Calculated properties

## Sc8CoSn2 (Immm)
DFT-r2SCAN results
number of electrons in occupied 5p states per Sn atom: 3.5
normalized first moment of the occupied Sn 5p projected density of states about EF: -2.80 eV

## Mg2RhAu5 (Pbam, No. 55)
DFT-r2SCAN results
number of electrons in occupied 4d states per Rh atom: 8.8
normalized first moment of the occupied Rh 4d projected density of states about EF: -1.82 eV
number of electrons in occupied 5d states per Au atom: 9.7
normalized first moment of the occupied Au 5d projected density of states about EF: -4.93 eV

## CaAuSi (P-6m2)
DFT-r2SCAN results
number of electrons in occupied 5d states per Au atom: 9.6
normalized first moment of the occupied Au 5d projected density of states about EF: -5.34 eV
number of electrons in occupied 3p states per Si atom: 3.6
normalized first moment of the occupied Si 3p projected density of states about EF: -2.57 eV

## Cs3U2NpSe6 (C2/m, No. 12)
r2SCAN+rVV10 results
number of electrons in occupied 5f states per Np atom: 4.2
normalized first moment of the occupied Np 5f projected density of states about EF: -1.36 eV
number of electrons in occupied 4p states per Se atom: 4.7
normalized first moment of the occupied Se 4p projected density of states about EF: -3.44 eV